[PBEsol on HSE06 geometries] 4H-carborundum, vacancy–Ge complex (V_C–Ge_Si), 4H polytype, charge +1, spin 1/2, on the hexagonal site of Si and the quasi-cubic site of C, about Cs symmetry, nucleus: Si with 4 C at 1.87 to 1.88 Å, 3.07 Å from the atom with the most spin (remark: the isotropic part lacks core polarization): Fermi-contact hyperfine coupling a for silicon-29 = -12.3 MHz, anisotropic HF interaction constant b for ²⁹Si (defined by A∥ = a + 2b) = -1.41 MHz